Calculated properties

Sr3MgTcO6 (R-3c) | r²SCAN | volume: 13.7 Å³/atom
NbCo3P2 (Pmmn) | GGA-PBEsol | volume: 11.5 Å³/atom
Cr3TaSe8 (P6_3/mmc) | r²SCAN | volume: 22.2 Å³/atom
MgPdV2O6 (C2/m) | r2SCAN+U | volume: 12.3 Å³/atom